compound & case & functional & remark & result \\
\hline
oxygen vacancy with incorporated fluorine near the interface between amorphous Al₂O₃ and the amorphous SiO₂ beneath it & 1.2 Å from interface 2 on the amorphous Al₂O₃ side & r²SCAN & one site in one model; a lower structure may be missing; not checked against measurements & F binding energy with E_F at the valence band edge of a-Al₂O₃ (free-atom reference, positive = bound) 3.56 eV; F binding energy with E_F at midgap of a-Al₂O₃ (free-atom reference, positive = bound) 5.74 eV \\
•N≡Ga3 dangling bond with an added F, near the interface of HfO₂ on GaN(0001) & depth 1.2 Å in the GaN, N-polar (0001̄) face against HfO₂, interface 2 & r²SCAN & one site in one model; the site was built around H, so may be tight; a lower structure may be missing; the passivant doesn't stay bonded at the defect; the defect moves or rebonds away from this site; its depth differs with its charge; not checked against measurements & F removal energy referenced to the free atom at E_F = (E_c + E_v)/2 of GaN (positive if bound) 3.40 eV; F binding energy relative to the gas-phase atom (positive when bound, electron chemical potential at the GaN CBM) 4.58 eV \\
Al_In + F near the interface of amorphous HfO₂ on amorphous In₂O₃ & 0.3 Å from interface 1 on the amorphous In₂O₃ side & HSE & one site in one model; the passivant doesn't stay bonded at the defect; includes a wider rearrangement of the stack; its depth differs with its charge; not checked against measurements & F binding energy with E_F at the valence band edge of a-In₂O₃ (free-atom reference, positive = bound) 2.48 eV \\
nitrogen dangling bond with two Si neighbours and one Ga neighbour plus an added F atom, near the interface of Si₃N₄ grown on the polar faces of GaN & 1.3 Å into amorphous Si₃N₄ from interface 1 (Ga face, (0001), of GaN) & r²SCAN & one site in one model; the carrier is trapped on other atoms nearby; the site was built around H, so may be tight; a lower structure may be missing; the passivant also bonds to other atoms; not checked against measurements & binding energy of F relative to a free F atom (positive if bound), charge state 0 before and after binding 1.76 eV \\